DFT results

| formula | symmetry | system | theory | result |
|---|---|---|---|---|
| β-Ga2O3 | - | Fe_{Ga}-Si_{Ga} complex, charge +1, spin 5/2, on the Ga site with 4 O at a mean 1.84 Å and the Ga site with 6 O at a mean 2.00 Å, about Cs symmetry, nucleus: O with 1 Si at 1.65 Å and 1 Fe at 2.10 Å, 2.1 Å from the atom with the most spin | HSE06 | net p spin on the atom (in its PAW sphere) 0.050 electrons |
| bixbyite In2O3 | Ia-3 | Ru on In's site, S6-symmetric In site, charge +2, 3 unpaired electrons | PBEsol | on-site force constant of Ru (softest direction) 23.8 eV/Å²; on-site force constant of Ru (intermediate direction) 33.2 eV/Å²; on-site force constant of Ru (stiffest direction) 33.2 eV/Å² |